Calculated properties

## C [#227], silver substitutional (AgC), neutral defect with 3 unpaired electrons, concentration 1 × 10²⁰ cm⁻³
r2SCAN + T-matrix and Boltzmann transport results
remark: this method missed its lab check; leaves out scattering by the defect's spin or reorientation
reduction of the lattice thermal conductivity at 300 K: 78 %
added thermal resistivity at 300 K: 1.5 m K/kW

## 2H-AlN, interstitial carbon (C_i), charge state -2, free-carrier scattering neglected, defect concentration 1 × 10²⁰ cm⁻³, directionally averaged
HSE06 (partly with r2SCAN force constants) + T-matrix and Boltzmann transport results
remark: the same calculation in r2SCAN missed its lab check on dopants that give free carriers; the defect's scattering is probably a little low; from a small supercell, whose images affect the defect strongly
reduction of the lattice thermal conductivity at 300 K: 59 %
added thermal resistivity at 300 K: 4.3 m K/kW

## 4H-SiC [#186], chromium substituting for silicon (CrSi), 4H structure, hexagonal Si lattice site, charge-neutral, spin moment 2 μ_B per defect, 1×10²⁰ defects per cm³, orientation-averaged
PBEsol (partly with r2SCAN force constants) + T-matrix and Boltzmann transport results
remark: the same calculation in r2SCAN missed its lab check; leaves out scattering by the defect's spin or reorientation; from a small supercell, whose images affect the defect strongly
reduction of the lattice thermal conductivity at 300 K: 45 %
added thermal resistivity at 300 K: 1.9 m K/kW

## cubic BAs [F-43m], interstitial Ta, charge +1, no free-carrier scattering, 1e20 defects/cm³
r2SCAN + T-matrix and Boltzmann transport results
remark: this method missed its lab check on dopants that give free carriers
reduction of the lattice thermal conductivity at 300 K: 95 %
added thermal resistivity at 300 K: 15 m K/kW

## zinc blende AlAs [#216], zirconium substituting for aluminum (ZrAl), +1 charge state, 1 × 10²⁰ defects per cm³, excluding phonon scattering by free carriers
PBEsol (partly with r2SCAN force constants) + T-matrix and Boltzmann transport results
remark: the same calculation in r2SCAN missed its lab check on dopants that give free carriers; the defect's scattering is probably a little low
reduction of the lattice thermal conductivity at 300 K: 63 %
added thermal resistivity at 300 K: 24 m K/kW

## cubic In2O3, copper substituting for indium (CuIn), S6 site of the In sublattice, net charge +2, 1x10^20 defects per cm^3, ignoring scattering by free electrons and holes
HSE06 (partly with r2SCAN force constants) + T-matrix and Boltzmann transport results
remark: the same calculation in r2SCAN missed its lab check on dopants that give free carriers; the defect's scattering is probably a little low
reduction of the lattice thermal conductivity at 300 K: 8.8 %
added thermal resistivity at 300 K: 7.5 m K/kW

## diamond cubic Si [Fd-3m], Te on Si's site, charge +1, 1 unpaired electron, no free-carrier scattering, 1e20 defects/cm³
PBEsol (partly with r2SCAN force constants) + T-matrix and Boltzmann transport results
remark: the same calculation in r2SCAN missed its lab check on dopants that give free carriers; leaves out scattering by the defect's spin or reorientation; from a small supercell, whose images affect the defect strongly; sensitive to a small gap between the defect's levels
reduction of the lattice thermal conductivity at 300 K: 59 %
added thermal resistivity at 300 K: 11 m K/kW

## corundum (Al2O3), carbon substituting for oxygen (CO), q = +4, C relaxed off-site to a vacancy–interstitial-like geometry, no electron–phonon scattering, defect density 1e20 cm⁻³, isotropic average
PBEsol (partly with r2SCAN force constants) + T-matrix and Boltzmann transport results
remark: the same calculation in r2SCAN missed its lab check on dopants that give free carriers; the defect's scattering is probably a little low
reduction of the lattice thermal conductivity at 300 K: 35 %
added thermal resistivity at 300 K: 15 m K/kW

## ZnInGaO4 [#160], scandium substituting for zinc (ScZn), modeled as ordered, 1 x 10^20 defects per cm^3 of charge +1, ignoring phonon scattering by free carriers, mean over all directions
HSE06 (partly with r2SCAN force constants) + T-matrix and Boltzmann transport results
remark: the same calculation in r2SCAN missed its lab check on dopants that give free carriers; the defect's scattering is probably a little low; the real, disordered material conducts heat much less well; probably a little high, from the phonon mesh
reduction of the lattice thermal conductivity at 300 K: 4.5 %
added thermal resistivity at 300 K: 1.8 m K/kW

## wurtzite GaN, chlorine substituting for nitrogen (ClN), charge state +2, free-carrier scattering neglected, defect concentration 1 × 10²⁰ cm⁻³, directionally averaged
r2SCAN + T-matrix and Boltzmann transport results
remark: this method missed its lab check on dopants that give free carriers; the defect's scattering is probably a little low
reduction of the lattice thermal conductivity at 300 K: 50 %
added thermal resistivity at 300 K: 4.2 m K/kW

## c-BN, silicon substituting for boron (SiB), +1 charge state, 1 × 10²⁰ defects per cm³, excluding phonon scattering by free carriers
r2SCAN + T-matrix and Boltzmann transport results
remark: this method missed its lab check on dopants that give free carriers; the defect's scattering is probably a little low
reduction of the lattice thermal conductivity at 300 K: 38 %
added thermal resistivity at 300 K: 0.75 m K/kW

## α-Ga2O3 [R-3c], Hf on Ga's site, charge +1, no free-carrier scattering, 1e20 defects/cm³, averaged over directions
PBEsol (partly with r2SCAN force constants) + T-matrix and Boltzmann transport results
remark: the same calculation in r2SCAN missed its lab check on dopants that give free carriers; the defect's scattering is probably a little low
reduction of the lattice thermal conductivity at 300 K: 16 %
added thermal resistivity at 300 K: 12 m K/kW